Calculated properties

Sr₆AuN (C2/m), neutral interstitial Sr, 32 atoms per supercell, pure elements as reference / r2SCAN / formation energy 1.67 eV
Cr₂Co (I4/mmm), neutral Co-site vacancy, 27-atom simulation cell, Co-rich chemical potentials / HSE06 (remark: doubtful: it includes the strain energy of another functional's geometry) / formation energy 2.18 eV
SnPt₃Se₈ (P2/m), neutral Pt-site vacancy (site 2 of 3), 24 atoms per supercell, pure elements as reference / rev-vdW-DF2 (remark: doubtful: it includes the strain energy of another functional's geometry) / formation energy 3.15 eV
ZrRhPdAl (I-4m2), neutral Pd-on-Rh antisite, 32-atom cell, from the pure elements / r2SCAN / formation energy 0.54 eV